crystal	space group	theory	volume [Å³ per atom]
rhombohedral Cd3 S3 Se1 Zn1	R3m	PET-OMat-S+D3(BJ) (machine-learned potential)	24.5